Computed values

With rev-vdW-DF2//r2SCAN+rVV10, we obtain for the reaction HCl(g) → HCl(surface, split or whole) on 0.8 nm⁻² HCl adsorbed on β-Si3N4(10-10) with 4.5 nm⁻² NH2 and 4.5 nm⁻² NH (surface area of 1.32 nm² per cell) (remark: not checked against measurements) an average reaction energy from zero to this coverage of -1.47 eV. Calculations on the reaction 1/2 N2(g) → N(surface) on Si(100)-p(2×2) + 3.4 N/nm², adsorbed on the bare buckled-dimer surface (surface area of 1.18 nm² per cell) with HSE06//r2SCAN+rVV10 (remark: r2SCAN+rVV10 missed its lab check on metals; a rebuilt layer, which a real surface needn't reach) yield an average reaction energy from zero to this coverage of -1.21 eV and a ΔEr averaged over the coverage interval starting at 1.7 nm⁻² and ending at this coverage of -1.37 eV. With HSE06 ΔSCF on r2SCAN geometries, we obtain for the nearest metal to an H on metal at interstitial H (charge -1) in amorphous In-Ga-Zn oxide (In:Ga:Zn = 3:1:2) (remark: not checked against measurements; a learned potential made the glass; without the cell's charged background, about 0.2 eV higher per unit of positive charge; some sites aren't minima in HSE06; some sites include a lasting rearrangement of the glass; most sites probably have a lower form) a mean core-level binding-energy shift ΔEB of Zn 2p (6 sites bonded to 3 O and 1 H, zero at the Zn average of the defect-free film) of 0.00 eV and a mean core-level binding-energy shift ΔEB of Zn 2p (7 sites bonded to 4 O and 1 H, zero at the Zn average of the defect-free film) of 0.07 eV. With rev-vdW-DF2, we obtain for H2O adsorbed on PF3-precovered Rh(111) with 3.0 PF3 per nm² (in-plane cell area 1.01 nm²) (remark: this method missed its lab check on clean surfaces) a binding energy to the surface (negative if bound) of -0.58 eV and a ΔΔE_ads vs. clean surface (positive = weaker binding) of -0.08 eV.